When electrons in CaZnTi2O6 in C2/c is calculated with r2SCAN + spin-orbit coupling, the Seebeck coefficient α for a doping density of 1e+18/cm³ at 900 K is -806 μV K⁻¹, the Seebeck coefficient α for a doping density of 1e+19/cm³ at 900 K is -607 μV K⁻¹, the Seebeck coefficient α for a doping density of 1e+20/cm³ at 900 K is -408 μV K⁻¹ and the Seebeck coefficient α for a doping density of 1e+21/cm³ at 900 K is -206 μV K⁻¹.